Computed values

Calculations on a 2D sheet of rhombohedral platinum sulfide PtS$_{2}$ (R$\bar{3}$m) (1L) with TASK (remark: doubtful) yield a hole eff. mass (directional harmonic avg.) of 1.252 mₑ.
Calculations on rhombohedral lead niobium vanadium oxide PbNb$_{2}$V$_{2}$O$_{11}$ (R$\bar{3}$m) with r2SCAN yield a hole eff. mass (directional harmonic avg.) of 1.809 mₑ and a median of the energy distribution of optical transitions of 5.994 eV.
Calculations on orthorhombic barium calcium zinc phosphide BaCaZnP$_{2}$ (Cmc2$_{1}$) with optB88-vdW yield a hole eff. mass (directional harmonic avg.) of 0.311 mₑ.
With optB86b-vdW, we obtain for rhombohedral potassium iridium sulfide KIrS$_{2}$ (R3m) a hole eff. mass (directional harmonic avg.) of 0.993 mₑ.
With mTASK, we obtain for monoclinic Al$_{6}$NP$_{3}$As$_{2}$ (Pm) a hole eff. mass (directional harmonic avg.) of 0.372 mₑ.
Calculations on orthorhombic GaAlSbAs (Cmmm) with r2SCAN yield a hole eff. mass (directional harmonic avg.) of 0.178 mₑ and a ΔH$_{mix}$ relative to Al$_{2}$SbAs (Cmmm) and Ga$_{2}$SbAs (Cmmm) of 9.015 meV/atom.
With GLLB-SC, we obtain for orthorhombic Cd$_{4}$SeTe$_{3}$ (Amm2) a hole eff. mass (directional harmonic avg.) of 0.214 mₑ.
With r2SCAN+D3(BJ), we obtain for a sheet of W3MoS8 (Pm) (1 layer) (remark: doubtful) a hole eff. mass (directional harmonic avg.) of 0.429 mₑ.
Calculations on orthorhombic Cd$_{3}$Mg$_{2}$STe$_{4}$ (Imm2) with OFR2 yield a hole eff. mass (directional harmonic avg.) of 0.503 mₑ.
Calculations on orthorhombic Sb$_{4}$S$_{3}$Se$_{3}$ (Pmc2$_{1}$) with r2SCAN+D3(BJ) yield a hole eff. mass (directional harmonic avg.) of 0.833 mₑ.
With PBEsol, we obtain for trigonal lithium rhodium sulfide LiRhS$_{2}$ (P$\bar{3}$m1) a hole eff. mass (directional harmonic avg.) of 1.155 mₑ, a G$_{VRH}$ of 40.84 GPa, a Young's modulus (Voigt–Reuss–Hill average) of 103.9 GPa, an elastic stiffness c11 of 173.3 GPa and an elastic stiffness c12 of 62.73 GPa.
With vdW-DF-cx, we obtain for a 2D sheet of tetragonal WFeO$_{4}$Cl (P4/nmm) (thickness of 2 layers) (remark: not the ground state) a hole eff. mass (directional harmonic avg.) of 2.745 mₑ and a largest on-site spin moment of 3.936 μB.
With LDA, we obtain for monoclinic InTl$_{2}$N$_{3}$O$_{6}$ (C2) (remark: doubtful) a hole eff. mass (directional harmonic avg.) of 1.465 mₑ.
With HSE06, we obtain for cubic Ba$_{4}$S$_{3}$O (P$\bar{4}$3m) (remark: doubtful) a hole eff. mass (directional harmonic avg.) of 4.058 mₑ.
With LDA, we obtain for monoclinic NbTaY$_{2}$N$_{4}$O$_{2}$ (C2) a hole eff. mass (directional harmonic avg.) of 1.642 mₑ.
With r2SCAN, we obtain for orthorhombic copper indium sulfide CuInS$_{2}$ (Pna2$_{1}$) a hole eff. mass (directional harmonic avg.) of 0.272 mₑ. In experiments on CuInS2 (roquesite, I-42d), the hole mass is 1.3 m_e (Hall effect).
With r2SCAN, we obtain for triclinic magnesium titanium oxide MgTiO$_{3}$ (P$\bar{1}$) a hole eff. mass (directional harmonic avg.) of 2.837 mₑ.
With v2-sregTM, we obtain for monoclinic actinium lanthanum sulfide AcLaS$_{4}$ (Cm) a hole eff. mass (directional harmonic avg.) of 0.728 mₑ.
With PBEsol, we obtain for orthorhombic YSO (Cmce) a hole eff. mass (directional harmonic avg.) of 0.584 mₑ, a G$_{VRH}$ of 55.00 GPa, a Young's modulus (Voigt–Reuss–Hill average) of 141.6 GPa, a polycrystalline Poisson's ratio ν (Hill average) of 0.287 and a longitudinal sound velocity v$_{l}$ (polycrystalline) of 6.261 km s⁻¹.
Calculations on orthorhombic Ga$_{4}$InP$_{4}$Sb (Imm2) with r2SCAN+SOC yield a hole eff. mass (directional harmonic avg.) of 0.206 mₑ.
Calculations on PbN3Br (P21/m) with r2SCAN (remark: doubtful) yield a hole eff. mass (directional harmonic avg.) of 1.238 mₑ.
With r2SCAN, we obtain for K2Al2SeSTe2 (C2) (remark: doubtful: two programs disagree under PBEsol) a hole eff. mass (directional harmonic avg.) of 1.163 mₑ.
With r2SCAN, we obtain for monoclinic lanthanum nickel platinum oxide La$_{2}$NiPtO$_{6}$ (P2$_{1}$/c) a hole eff. mass (directional harmonic avg.) of 2.467 mₑ and a largest on-site spin moment of 1.619 μB.
Calculations on tetragonal Ga$_{2}$GeSe (I$\bar{4}$2d) with mBEEF yield a hole eff. mass (directional harmonic avg.) of 0.158 mₑ.
With rev-vdW-DF2, we obtain for a 2D sheet of rhombohedral thallium oxide Tl$_{2}$O (R$\bar{3}$m) (thickness of 2 layers) a hole eff. mass (directional harmonic avg.) of 0.403 mₑ.
Calculations on monoclinic Cd$_{6}$TeS$_{4}$Se (Cm) with r2SCAN (remark: doubtful) yield a hole eff. mass (directional harmonic avg.) of 0.393 mₑ.
With rev-vdW-DF2, we obtain for Bi5SbSe3Te6 (Cm) (remark: doubtful: the gap is so narrow that the bands may be inverted) a hole eff. mass (directional harmonic avg.) of 0.224 mₑ.
With rVV10, we obtain for BaBi2O4 (R-3m) a hole eff. mass (directional harmonic avg.) of 1.117 mₑ, a G$_{VRH}$ of 13.11 GPa, a Young's modulus (Voigt–Reuss–Hill average) of 36.77 GPa, an elastic stiffness c11 of 106.5 GPa and an elastic stiffness c12 of 88.41 GPa.
Calculations on a 2D sheet of rhombohedral ZnCaAsCl (R$\bar{3}$m) (thickness of 2 layers) with optB86b-vdW yield a hole eff. mass (directional harmonic avg.) of 0.212 mₑ.
With r2SCAN+D3(BJ)-ATM, we obtain for monoclinic Cu$_{2}$GeSeS$_{2}$ (Cc) (remark: doubtful: the gap is so narrow that the bands may be inverted) a hole eff. mass (directional harmonic avg.) of 0.171 mₑ.
Calculations on tetragonal rubidium palladium hydride Rb$_{2}$PdH$_{4}$ (I4/mmm) with r2SCAN (remark: doubtful) yield a hole eff. mass (directional harmonic avg.) of 7.457 mₑ.
Calculations on hexagonal PbMgSSe (P$\bar{6}$m2) with PBEsol yield a hole eff. mass (directional harmonic avg.) of 0.300 mₑ, a G$_{VRH}$ of 26.35 GPa, a Young's modulus (Voigt–Reuss–Hill average) of 69.17 GPa, an elastic stiffness c11 of 86.49 GPa and an elastic stiffness c12 of 44.81 GPa.